Simulation summary

Pb4SnTe5 (space group Immm) by DFT-HSE06 => cell volume per atom 34.1 A^3/atom
monoclinic Cl1 H1 I1 K1 (space group Pm), pressure: 8 GPa by DFT-HSE06 => cell volume per atom 22.7 A^3/atom
Ca3Mn2O5 (space group Immm) by DFT-HSE06 => cell volume per atom 12.5 A^3/atom
tetragonal Hf1 Ti5 W2 Zn4 (space group I4/mmm) by DFT-r2SCAN => cell volume per atom 16.0 A^3/atom